Calculated properties

Q: What does r2SCAN give for a (111)-oriented Cu3Au-type Pt<sub>3</sub>Mn surface (film 11.3 angstroms in thickness) (remark: doubtful: it includes the strain energy of another functional's geometry)?
A: The surface energy σ is 1.79 J m⁻².

Task: estimate the r2SCAN result for a (11-20)-oriented Pb<sub>3</sub>C<sub>2</sub>Ge surface (No. 156) (film 8.0 angstroms in thickness) (remark: doubtful: it includes the strain energy of another functional's geometry).
Answer: surface energy σ 0.63 J m⁻²

Task: estimate the MACE-MPA-0 (machine-learned potential) result for a (0001)-oriented Co<sub>9</sub>WTa<sub>2</sub> surface (No. 166) (film 12.3 angstroms in thickness).
Answer: surface energy σ 2.56 J m⁻²

Task: estimate the PBE result for a (110)-oriented β1-ZnNi surface (No. 123) (film 5.7 angstroms in thickness) (remark: doubtful: it includes the strain energy of another functional's geometry).
Answer: surface energy σ 1.54 J m⁻²

Task: estimate the PW91 result for a (001)-oriented rock salt indium(III) nitride surface (No. 225) (film 9.3 angstroms in thickness).
Answer: surface energy σ 0.82 J m⁻²

Task: estimate the PBE+D3 result for a (100)-oriented Sn<sub>3</sub>PbO<sub>8</sub> surface (No. 65) (film 6.8 angstroms in thickness) (remark: doubtful: it includes the strain energy of another functional's geometry).
Answer: surface energy σ 1.09 J m⁻²

Q: What does PBEsol give for a (010)-oriented hafnium titanate surface (No. 18) (film 5.1 angstroms in thickness)?
A: The surface energy σ is 1.18 J m⁻².

Q: What does PET-OMAD-S (machine-learned potential) give for a (100)-oriented Al<sub>4</sub>ZnPd surface (No. 97) (film 9.3 angstroms in thickness)?
A: The surface energy σ is 1.17 J m⁻².

Q: What does r2SCAN give for a (110)-oriented rock salt scandium monosulfide surface (film 3.6 angstroms in thickness) (remark: doubtful: it includes the strain energy of another functional's geometry)?
A: The surface energy σ is 1.11 J m⁻².

Q: What does PBEsol give for a (10-10)-oriented hafnium mononitride surface (No. 194) (film 8.1 angstroms in thickness)?
A: The surface energy σ is 2.39 J m⁻².

Task: estimate the PBEsol result for the (11-20) surface of RuIr (R-3m) (8.1 Å film).
Answer: surface energy σ 3.43 J m⁻²

Task: estimate the PBEsol result for a (100)-oriented O'3-sodium nickelate surface (film 10.1 angstroms in thickness).
Answer: surface energy σ 0.99 J m⁻²

Task: estimate the SevenNet-l3i5 (machine-learned potential) result for a (110)-oriented chalcopyrite cadmium germanium arsenide surface (No. 122) (film 8.4 angstroms in thickness).
Answer: surface energy σ 0.44 J m⁻²

Q: What does LDA give for a (001)-oriented pyrite-type platinum dibismuthide surface (film 13.4 angstroms in thickness) (remark: doubtful: it includes the strain energy of another functional's geometry)?
A: The surface energy σ is 0.73 J m⁻².

Task: estimate the EAM (force field) result for a (001)-oriented Al<sub>4</sub>Ti surface (No. 71) (film 21.1 angstroms in thickness).
Answer: surface energy σ 0.90 J m⁻²

Task: estimate the SevenNet-l3i5 (machine-learned potential) result for a (100)-oriented AlGa<sub>2</sub>SbAs<sub>2</sub> surface (No. 119) (film 8.2 angstroms in thickness).
Answer: surface energy σ 0.52 J m⁻²

Task: estimate the PBEsol result for a (11-20)-oriented NbTaCN surface (No. 160) (film 4.7 angstroms in thickness).
Answer: surface energy σ 3.13 J m⁻²

Q: What does PBE give for the (010) surface of TaNb2CN2 (Imm2) (6.6 Å film) (remark: doubtful: it includes the strain energy of another functional's geometry)?
A: The surface energy σ is 1.52 J m⁻².

Q: What does PET-MAD-S 1.6+D3(BJ) (machine-learned potential) give for the (010) surface of Si2GeN4 (P21/m) (4.4 Å film)?
A: The surface energy σ is 3.04 J m⁻².

Measurements on SiO2 (amorphous) find a mean surface energy of 0.259 J/m² (296 K, surface enthalpy, dried precipitated silica gel, heat of solution calorimetry).
Task: estimate the r2SCAN result for the (001) face of low cristobalite (silicon dioxide) (film 8.6 angstroms in thickness) (remark: doubtful: it includes the strain energy of another functional's geometry).
Answer: surface energy σ 2.26 J m⁻²

Q: What does r2SCAN give for a (110)-oriented cubic potassium tetrahydroborate surface (No. 216) (film 9.5 angstroms in thickness) (remark: doubtful: it includes the strain energy of another functional's geometry)?
A: The surface energy σ is 0.25 J m⁻².

Q: What does vdW-DF2 give for a (001)-oriented rutile vanadium dioxide surface (No. 136) (film 4.3 angstroms in thickness) (remark: doubtful: it includes the strain energy of another functional's geometry)?
A: The surface energy σ is 1.58 J m⁻².

Q: What does PBEsol give for the (10-11) surface of In4Te3 (R-3m) (11.1 Å film)?
A: The surface energy σ is 0.36 J m⁻².

Task: estimate the RPBE result for a (100)-oriented SnSiO<sub>4</sub> surface (No. 113) (film 9.1 angstroms in thickness) (remark: doubtful: it includes the strain energy of another functional's geometry).
Answer: surface energy σ 0.52 J m⁻²

Task: estimate the revTPSS result for a (11-20)-oriented BAlP<sub>2</sub> surface (No. 160) (film 3.5 angstroms in thickness) (remark: doubtful: it includes the strain energy of another functional's geometry).
Answer: surface energy σ 0.52 J m⁻²

Q: What does PBEsol give for a (101)-oriented Sr-122 surface (No. 139) (film 11.1 angstroms in thickness)?
A: The surface energy σ is 1.25 J m⁻².

Task: estimate the SevenNet-l3i5 (machine-learned potential) result for the (010) surface of Mg2SnS3 (Immm) (5.5 Å film).
Answer: surface energy σ 0.09 J m⁻²

In the lab, the (110) surface of GaAs (F-43m) shows a surface energy of 0.86 J/m² (zinc-blende, (110) face).
Q: What does MACE-MPA-0 (machine-learned potential) give for a (110)-oriented zinc blende gallium(III) arsenide surface (film 10.2 angstroms in thickness)?
A: The surface energy σ is 0.58 J m⁻².

Q: What does r²SCAN+rVV10 give for the (100) surface of tetragonal BaFe2As2 (I4/mmm) (9.8 Å film) (remark: doubtful)?
A: The surface energy σ is 1.64 J m⁻².

Task: estimate the PBE result for a (10-10)-oriented tantalum mononitride surface (No. 194) (film 5.0 angstroms in thickness) (remark: doubtful: it includes the strain energy of another functional's geometry).
Answer: surface energy σ 2.33 J m⁻²

Q: What does PBE give for a (110)-oriented InCuBaH<sub>6</sub> surface (No. 216) (film 10.8 angstroms in thickness) (remark: doubtful: it includes the strain energy of another functional's geometry)?
A: The surface energy σ is 0.54 J m⁻².

Task: estimate the LDA result for a (101)-oriented Re<sub>2</sub>B surface (No. 140) (film 8.7 angstroms in thickness).
Answer: surface energy σ 3.73 J m⁻²